First-principles data

We ran GGA-PBEsol on a (010)-oriented orthorhombic HfN₃TiZr surface in Imm2, No. 44 (film thickness 4.4 Å) and found that its work function φ is 2.66 eV.
We ran r2SCAN+rVV10 on a 2D sheet of monoclinic HO₃PSn in Cc, No. 9 (2-layer stack) and found that its ionisation energy is 6.19 eV.
When monoclinic Bi₂Sb₄Te₉ in C2/m, No. 12 is calculated with PET-OMat-S+D3(BJ) (machine-learned potential), the modulus of rigidity (Hill average) is 16.44 GPa, the polycrystalline Young's modulus (Hill) is 42.43 GPa and the ν (Hill average) is 0.290.
We ran PW91 on the (100) surface of CaAgCoAs2 in I-4m2 (4.1 Å film) and found that its calculated energy gap is 0.00 eV.
We ran PET-OMat-S+D3(BJ) (machine-learned potential) on a 2D sheet of monoclinic As₄I₃P₃ in Cm, No. 8 (1-layer) and found that its cleavage energy E_cl is 0.37 J m⁻².
We ran GGA-PBEsol on Fe substituting for Cu in IrCoCu2Al4 in Cmm2 (1 in 8) and found that its substitution energy is 0.84 eV.
Experimentally, CdS (P63mc) has an ionisation energy of 7.21 eV. We ran GGA-PBEsol on a (112̄0)-oriented hexagonal CdS surface (film thickness 4.1 Å) and found that its ionisation energy is 6.14 eV.
When a (100)-oriented tetragonal CsRbSe surface in P4/nmm, No. 129 (film thickness 8.6 Å) is calculated with HSE06@PBE, the EA is 1.61 eV.